Computed values

formula & symmetry & case & theory & remark & result \\
\hline
bare monoclinic HfO2(001) & - & ordered monolayer of the thiol C6HF5S (R-SH → RS* + H*, R = pentafluorophenyl, H* on a surface anion) & rev-vdW-DF2 & not checked against measurements; the surface may rebuild to a lower form; a small difference, which magnifies errors; at one density or more, includes a rearrangement of the surface & reaction energy per added molecule (on going from 2.53 to 3.79 per nm², negative if favourable) -1.3 eV \\
amorphous Al2O3 between W(110) electrodes with 6.2 more O per nm² & - & Al atom (bonded to 4 O at 1.75 to 1.91 Å and 1 F at 1.81 Å; bonded to the added F; 3.0 Å into the amorphous Al2O3 from the electrode's outer plane) at F on O's site (1.8 Å into the amorphous Al2O3 from the electrode's outer plane) in a stack & PBEsol ΔSCF on r2SCAN geometries & atoms' shifts narrowly missed their lab check; one small model of the interface; the stack has a lower, rebuilt form; includes a wider rearrangement of the stack; atoms move off their sites; the shift's zero is unsure by a few tenths of an eV; the frozen core made Al's shifts 12% off in test molecules & core-level Al 2p binding-energy shift (relative to the mean line 3 to 5.5 Å from the metal in the amorphous Al2O3 without the defect) -0.41 eV; initial-state part of the Al 2p shift (relative to the mean line 3 to 5.5 Å from the metal in the amorphous Al2O3 without the defect) -0.46 eV; final-state (screening) part of the Al 2p shift (relative to the mean line 3 to 5.5 Å from the metal in the amorphous Al2O3 without the defect) 0.05 eV \\
amorphous SiO2 with 4.1 OH per nm² & - & reaction O-H* + O-VO(OiPr)2* → (O)2VO(OiPr)* + iPrOH (later ligand exchange; following O-H* + VO(OiPr)3 → O-VO(OiPr)2* + iPrOH; the grafted V is bonded to one O of the surface), 1.45 nm² cell & ωB97M-V//r2SCAN+rVV10 & not checked against measurements; one patch of a glass that a learned potential made & reaction energy (to the separated products) 1.14 eV; reaction energy (to the adsorbed products, before desorption) 0.51 eV; desorption energy of the gaseous product 0.63 eV \\
gas-phase dissociative electron attachment e⁻ + SbCl3(NHMe2) → SbCl2(NHMe2)⁻ + Cl & - & - & r2SCAN-D4//ωB97X-D3(BJ) & not checked against measurements & thermochemical threshold energy at 0 K 1.78 eV \\
wurtzite AlN & P63mc & C on N's site next to Ca on Al's site, charge +1, spin 1/2, about Cs symmetry, nucleus: N with 4 Al at 1.85 to 1.90 Å, 2.82 Å from the atom with the most spin, mean of 2 alike & DD-PBE0 on HSE06 geometries & this charge is never the stable one & isotropic ¹⁴N hyperfine coupling a 3.30 MHz; axial ¹⁴N hyperfine coupling b (A∥ = a + 2b) 3.45 MHz; quadrupole coupling eQVzz/h of ¹⁴N 0.14 MHz; net spin on the atom (in its Voronoi cell) 0.060 electrons \\
a-In-Zn-O (cation ratio In:Zn = 1:3) & - & O atom (bonded to 4 Zn at 1.90 to 2.02 Å), quenched, defect-free, sample ID 6 & HSE06 on r2SCAN geometries & such values missed their lab check; a learned potential made the glass & quadrupole coupling C_Q of ¹⁷O 1.77 MHz \\
hexagonal La$_{2}$O$_{3}$ & P$\bar{3}$m1 & $\mathrm{Zn_{La}}$, charge +1, spin 1, about Cs symmetry, nucleus: O with 5 La at 2.70 to 2.78 Å and 4 O at 2.95 to 3.11 Å, with the most spin, mean of 2 alike & HSE06 & a lower, rearranged state exists & principal ¹⁷O hyperfine value (smallest in size) 42.7 MHz; principal ¹⁷O hyperfine value (middle in size) 43.1 MHz; principal ¹⁷O hyperfine value (largest in size) -145 MHz; core-polarization part of the isotropic ¹⁷O hyperfine coupling 54.0 MHz \\
an extra Ag atom in amorphous AlN & - & Fermi level at mid-gap & HSE06 on r2SCAN geometries & not checked against measurements; a learned potential made the glass & most stable charge state 1 e \\